Simulation summary

OFR2 predicts that Ba2CaAl in P4mm has a volume of 42 A^3/atom.
r2SCAN+rVV10 gives YW2B6 in P6/mmm a volume of 10 A^3/atom.
BEEF-vdW gives intermetallic Ti₂MnFePt₄ in Cmmm, orthorhombic a volume of 15 A^3/atom.
r2SCAN+SOC gives scandium silver copper boride (Sc₂Ag₄Cu₂B) in I4/mmm, tetragonal a volume of 16 A^3/atom.
DFT (PBEsol) gives CN₃TaZr₃ in Amm2, orthorhombic a volume of 12 A^3/atom.
r2SCAN meta-GGA gives barium cobalt antimonide (BaCo₂Sb₂) in I4/mmm, tetragonal a volume of 23 A^3/atom.
MACE-MPA-0 (machine-learned potential) predicts that YHfIrZn in F-43m has a volume of 19 A^3/atom.
r2SCAN meta-GGA gives BaNiF6 in R-3m (-1% uniaxial strain along [1-100]) a volume of 13 A^3/atom.
HSE06+D3 predicts that BrIPb in R-3m, rhombohedral (-1% biaxial strain in the (0001) plane) has a volume of 40 A^3/atom.
r2SCAN meta-GGA gives AuBr₂ClNa₄ in P2/m, monoclinic a volume of 25 A^3/atom.
r2SCAN meta-GGA gives Hg₂Pb₂STe₃ in R3m, rhombohedral a volume of 38 A^3/atom.
PET-OMat-S (machine-learned potential) gives Ce₄GeMn₄Si₃ in I4mm, tetragonal a volume of 19 A^3/atom.